Simulation summary

Within PET-OMAD-S (machine-learned potential), Al3As2Sb (space group I-4m2) (+1% biaxial strain in the (001) plane) is found to have a strain energy of 1.229 meV/atom and an average in-plane stress (σ$_{xx}$ + σ$_{yy}$)/2 (tensile > 0) of 0.794 GPa.
Within r²SCAN, SnPbCd2Zn4Te8 (space group Pm) (+1.2% biaxial strain in the (010) plane) is found to have a V/N of 33.2 Å³ per atom.
PdPtS2 (space group Pmmm) (Pmmm order with 33% unlike pairs) was studied in GGA-PBE, where its ρ equals 7.919 g/cm³, its mean NN distance equals 2.337 Å, its length of lattice vector a equals 3.534 Å, its length of lattice vector b equals 6.132 Å and its lattice constant c equals 10.61 Å.
Within MACE-MPA-0 (machine-learned potential), Cd2Sb2O7 (space group Fd-3m) is found to have a Hill shear modulus of 80.14 GPa, a Hill Young's modulus E$_{H}$ of 203.3 GPa, an elastic stiffness constant C$_{11}$ of 248.5 GPa, an elastic stiffness constant C$_{12}$ of 95.35 GPa, an elastic stiffness constant C$_{44}$ of 82.61 GPa and a Poisson's ratio (Hill) of 0.269.
Within PET-OMat-S (machine-learned potential), ordered Sc$_{0.5}$In$_{0.25}$Ga$_{0.25}$N (space group P2$_{1}$/m, monoclinic) (-2.4% (001) biaxial strain) is found to have a V/N of 11.1 Å³ per atom.
MgSnN$_{2}$ (space group P3m1, trigonal) was studied in r2SCAN+D3(BJ), where its V/N equals 13.9 Å³ per atom.
Within DFT-LDA, ZnSn$_{3}$O$_{4}$ (space group P4mm, tetragonal) (remark: doubtful: it includes the strain energy of another functional's geometry) is found to have a ΔE$_{f}$ of -1.42 eV/atom.
Ni2PdIn3 (space group Cmmm) (+1% biaxial strain in the (001) plane) was studied in r²SCAN, where its length of lattice vector a equals 5.467 Å, its length of lattice vector b equals 9.310 Å, its lattice constant c equals 4.352 Å, its ρ equals 8.520 g/cm³, its mean NN distance equals 2.665 Å and its shortest Pd–neighbor distance in the first coordination shell equals 2.699 Å.